## Ba4YPu3O12 (#2)
r2SCAN+U results
E_VBM − E_VBM(opposite spin): 0.08 eV
E_CBM(opposite spin) − E_CBM: 0.42 eV

## Pd6Au5In (#71)
r²SCAN results
bare intraband plasma frequency ħω_p: 5.90 eV
lowest unscreened intraband plasma energy over electric-field directions: 5.62 eV
plasmonic figure of merit −ε′/ε″ at 633 nm: 0.48
absorptance averaged over the solar spectrum in the opaque limit: 35 %
visible light transmission (VLT) through a 10 nm film: 27 %
width of the energy range where the principal components of Re ε differ in sign: 0.00 eV

## HfCu2Zn (#225)
r²SCAN results
enthalpy of formation: -0.2 eV atom⁻¹

## CaNiGa4 (Cmcm)
r²SCAN results
rigidity modulus: 47.0 GPa
modulus of elasticity in tension: 117 GPa
Poisson's ratio: 0.25
crystallographic density Dx: 6.10 g/cc
inverse volume compressibility: 76.5 GPa
elastic anisotropy (universal index): 0.29

## Ba4CaSn3O12 (#229)
r²SCAN results
bare intraband plasma frequency ħω_p: 1.48 eV
position of the lowest plasmon resonance: 1.21 eV
width Δ(ħω) of the transparency band above the plasmon: 4.26 eV
absorptance averaged over the solar spectrum in the opaque limit: 84 %
visible light transmission (VLT) through a 10 nm film: 97 %
average interband ε₂ between 800 and 2500 nm: 2.1

## La4RuIn12 (#229)
r²SCAN results
volume: 26 Å^3/atom

## C15 TaCo2 (#227)
r²SCAN results
reflectance dip wavelength: 500 nm
reflectance at the dip: 55 %

## C22H12N4 (#2)
r2SCAN+rVV10 shifted to the HSE06 gap results
n∞: 2.24
clamped-ion dielectric permittivity ε(∞): 5.00
long-wavelength birefringence: 1.339
birefringence value (Δn) at λ = 589 nm: 6.047
direct absorption edge (α = 1 μm⁻¹): 1.17 eV
calculated E_onset − Eg: 0.08 eV